1. SrPdF4 (space group I4/mcm), neutral Sr vacancy, Sr-rich: r²SCAN unrelaxed formation energy 11.37 eV
2. Ba2As2S5 (space group Pca2_1), (100)-oriented surface, top layer S (out of AsS), then As (out of AsS), S, S, Ba2S, As2S, S, Ba2S, S, S, AsS, AsS, S, S, Ba2S, S, As2S, Ba2S, S, S, AsS, AsS and S, from the bulk band edges: r2SCAN+rVV10 electron affinity 3.89 eV
3. zinc-blende ZnS (space group F-43m), O on S's site, in the growth that favours it most: r2SCAN with HSE06 band edges formation energy with Fermi level at valence band top (charge 0) 0.65 eV, formation energy with Fermi level at valence band top (charge -1) 4.16 eV
4. Co(C4H6N8)(N3)2 (space group P-1), (010) surface, ending in 3 N (out of CH2N4) over Co, 2 N, CH2N4 and N, from the bulk band edges: r2SCAN+rVV10 electron affinity 4.36 eV
5. AlN, pair made of Ca at the Al position and Li at the Al position: PBE0 (remark: the host may rearrange around Ca_Al–Li_Al(+2); the host may rearrange around Ca_Al–Li_Al(+1)) transition level above valence band (+2/+1) 0.47 eV
6. Ga4MgO7 (space group C2/c), (40-1)-oriented surface, top layer Ga4MgO7, then Ga4MgO7: r²SCAN filled surface states above valence top 1.28 eV, tensile surface stress averaged over directions -0.2 N/m
7. β-Si3N4 (space group P63/m), B on Si's site next to P on Si's site: HSE (remark: some electrons of B_Si–P_Si(-4) may be the host's own; B_Si–P_Si(-4) may not be converged; some electrons of P_Si(-3) may be the host's own) binding energy (positive if they attract) (Fermi level at the conduction band's bottom) -1.34 eV
8. LaY0.25In0.75O3 (space group Pnma), random mixed crystal: r²SCAN mean nearest neighbour distances (Y–O) 2.24 Å, mean nearest neighbour distances (In–O) 2.18 Å
9. ordered AgGa0.5Al0.5Se2 (space group I-4), (101)-oriented surface, top layer Ag, then Se, Ag, Se and Ga, from the bulk band edges: r2SCAN+rVV10 ionization energy 5.57 eV
10. ZnSrO2 (space group Pnma), vacant O site, multiplicity 4, Wyckoff letter c, fractional position 0.05, 0.25, 0.74: DD-RSH-CAM (remark: further charges may be stable) transition level above valence band (+2/+1) 3.29 eV, transition level below conduction band (+2/+1) 2.03 eV, transition level above valence band (+1/0) 3.67 eV, transition level below conduction band (+1/0) 1.64 eV
11. Pt0.743Po0.257S2 (space group P-3m1), random alloy: r2SCAN+rVV10 formation energy -0.29 eV/atom
12. alpha-Bi2Mg3, (01-11)-oriented surface, top layer Bi, then Mg, from the bulk band edges: HSE ionization energy 4.66 eV